Calculations on Sn on As's site in cubic BAs (F-43m) (charge -1) with PBEsol yield an on-site IFC of Sn (isotropic) of 18.2 eV/Å².
Calculations on a substitutional tin atom in diamond (carbon) (charge-neutral) with r2SCAN yield an on-site IFC of Sn (isotropic) of 53.8 eV/Å².
With PBEsol, we obtain for Sn on C's site in 4H-SiC (P63mc) (4H polytype, hexagonal (h) C site, charge +1, 1 unpaired electron) (remark: rough, as its electronic state depends on the k-points; sensitive to a small gap between the defect's levels) a smallest eigenvalue of the on-site force-constant matrix of Sn of 18.0 eV/Å², a Sn self-force constant in the principal direction of intermediate stiffness of 22.8 eV/Å² and an on-site IFC of Sn (stiffest axis) of 24.3 eV/Å².